First-principles data

We ran LAK on r2SCAN geometries on Hf_Ge-doped rutile-type GeO₂ (P42/mnm) at 6.25% Ge-site occupancy (2.2×10^21 cm^-3) (periodic charge-neutral doping, pristine r2SCAN lattice constants, SOC not included) (remark: not checked against measurements) and found that its band velocity relative to the undoped band's (corrected for the array's band folding, conduction band, at the level that one electron per dopant would reach) is 0.97, its spectral weight kept by the unfolded band (conduction band, at the level that one electron per dopant would reach) is 90 %, its share of the band on Hf (conduction band, at the level that one electron per dopant would reach) is 1.7 % and its share of the band on the replaced atom before doping (conduction band, at the level that one electron per dopant would reach) is 3.4 %.
When silicon-doped diamond (Fd-3m, 0.781% of C sites substituted, 1.4×10²¹ cm⁻³) (periodic charge-neutral doping, pristine r2SCAN lattice constants, SOC not included) is calculated with LAK on r2SCAN geometries (remark: not checked against measurements), the band velocity relative to the undoped band's (corrected for the array's band folding, conduction band, at the level that one electron per dopant would reach) is 1, the spectral weight kept by the unfolded band (conduction band, at the level that one electron per dopant would reach) is 95 %, the share of the band on Si (conduction band, at the level that one electron per dopant would reach) is 1.7 % and the share of the band on the replaced atom before doping (conduction band, at the level that one electron per dopant would reach) is 0.8 %.
We ran LAK on r2SCAN geometries on ZnTe:As (F-43m, N_As = 2.8×10²⁰ cm⁻³, 1.56% of Te sites) (periodic impurity array (q = 0), undoped r2SCAN+rVV10 latt. params., w/o SOC) (remark: not checked against measurements) and found that its band velocity relative to the undoped band's (corrected for the array's band folding, at the Fermi surface) is 0.96, its spectral weight kept by the unfolded band (at the Fermi surface) is 92 %, its share of the band on As (at the Fermi surface) is 3.7 % and its share of the band on the replaced atom before doping (at the Fermi surface) is 1.3 %.
When P-4m2 InAlP₂ doped with 1.4×10²¹ cm⁻³ Si (12.5% of the In sites) (ordered alloy, periodic dopants in charge state q = 0, undoped lattice parameters from r2SCAN, w/o SOC) is calculated with LAK on r2SCAN geometries (remark: not checked against measurements), the band velocity relative to the undoped band's (corrected for the array's band folding, at the Fermi surface) is 0.99, the spectral weight kept by the unfolded band (at the Fermi surface) is 83 %, the share of the band on Si (at the Fermi surface) is 9.1 % and the share of the band on the replaced atom before doping (at the Fermi surface) is 5.3 %.
We ran TASK on r2SCAN geometries on BP (F-43m) with 3.12% of the B atoms replaced by Mg (1.3×10²¹ cm⁻³) (periodic charge-neutral doping, pristine r2SCAN lattice constants, SOC not included) (remark: not checked against measurements; the mass is rough, as the band is strongly mixed) and found that its band velocity relative to the undoped band's (corrected for the array's band folding, at the Fermi surface) is 0.83.
When BP (F-43m) with 3.12% of the B atoms replaced by Ge (1.3×10²¹ cm⁻³) (periodic charge-neutral doping, pristine r2SCAN lattice constants, SOC not included) is calculated with r²SCAN (remark: not checked against measurements), the band velocity relative to the undoped band's (corrected for the array's band folding, at the Fermi surface) is 1, the spectral weight kept by the unfolded band (at the Fermi surface) is 82 %, the share of the band on Ge (at the Fermi surface) is 6.1 % and the share of the band on the replaced atom before doping (at the Fermi surface) is 1.2 %.
We ran HSE06 on r2SCAN geometries on AlAs:S (F-43m, N_S = 6.8×10²⁰ cm⁻³, 3.12% of As sites) (periodic charge-neutral doping, pristine r2SCAN lattice constants, SOC not included) (remark: not checked against measurements) and found that its band velocity relative to the undoped band's (corrected for the array's band folding, at the Fermi surface) is 1, its spectral weight kept by the unfolded band (at the Fermi surface) is 92 %, its share of the band on S (at the Fermi surface) is 3.9 % and its share of the band on the replaced atom before doping (at the Fermi surface) is 1.3 %.
When heavily bismuth-doped β-Ga₂O₃ (C2/m) with dopants occupying 4.17% of the gallium sites (1.6×10²¹ atoms/cm³) (ordered neutral dopants, site CN = 6 (O neighbors), undoped-host lattice (r2SCAN), site sym. m, w/o SOC) is calculated with LAK on r2SCAN geometries (remark: not checked against measurements), the band velocity relative to the undoped band's (corrected for the array's band folding, conduction band, at the level that one electron per dopant would reach) is 0.96, the spectral weight kept by the unfolded band (conduction band, at the level that one electron per dopant would reach) is 86 %, the share of the band on Bi (conduction band, at the level that one electron per dopant would reach) is 2.2 % and the share of the band on the replaced atom before doping (conduction band, at the level that one electron per dopant would reach) is 2.1 %.
We ran LAK on r2SCAN geometries on Ge-doped InGaZnO₄ (R3m, 25% of Zn sites substituted, 3.1×10²¹ cm⁻³) (non-SOC calculation, crystal with distinct Ga and Zn layers, ordered array of charge-neutral dopants, local symmetry C_s, undoped lattice constants from r2SCAN) (remark: not checked against measurements; the host is distorted throughout the cell) and found that its band velocity relative to the undoped band's (corrected for the array's band folding, conduction band, at the level that one electron per dopant would reach) is 0.89, its spectral weight kept by the unfolded band (conduction band, at the level that one electron per dopant would reach) is 70 %, its share of the band on Ge (conduction band, at the level that one electron per dopant would reach) is 4.8 % and its share of the band on the replaced atom before doping (conduction band, at the level that one electron per dopant would reach) is 2.0 %.
We ran TASK on r2SCAN geometries on MgZnO2 (Pmc21) with Hf on 6.25% of the Zn sites (1.3×10²¹ cm⁻³) (ordered alloy, periodic array of neutral dopants, at the undoped r2SCAN lattice, no spin-orbit coupling) (remark: not checked against measurements) and found that its band velocity relative to the undoped band's (corrected for the array's band folding, conduction band, at the level that one electron per dopant would reach) is 0.92, its spectral weight kept by the unfolded band (conduction band, at the level that one electron per dopant would reach) is 69 %, its share of the band on Hf (conduction band, at the level that one electron per dopant would reach) is 1.8 % and its share of the band on the replaced atom before doping (conduction band, at the level that one electron per dopant would reach) is 2.1 %.
We ran TASK on r2SCAN geometries on AlSb (F-43m) with Te on 6.25% of the Sb sites (1.1×10²¹ cm⁻³) (periodic array of neutral dopants, at the undoped r2SCAN+rVV10 lattice, no spin-orbit coupling) (remark: not checked against measurements) and found that its band velocity relative to the undoped band's (corrected for the array's band folding, at the Fermi surface) is 0.99, its spectral weight kept by the unfolded band (at the Fermi surface) is 90 %, its share of the band on Te (at the Fermi surface) is 6.5 % and its share of the band on the replaced atom before doping (at the Fermi surface) is 3.5 %.
We ran TASK on r2SCAN geometries on cubic SrTiO3 (Pm-3m) with Cl on 1.23% of the O sites (6.2×10²⁰ cm⁻³) (periodic array of neutral dopants, at the undoped r2SCAN lattice, no spin-orbit coupling) (remark: not checked against measurements; forms that distort the whole host were lower) and found that its band velocity relative to the undoped band's (corrected for the array's band folding, at the Fermi surface) is 1, its spectral weight kept by the unfolded band (at the Fermi surface) is 96 %, its share of the band on Cl (at the Fermi surface) is 0.1 % and its share of the band on the replaced atom before doping (at the Fermi surface) is 0.0 %.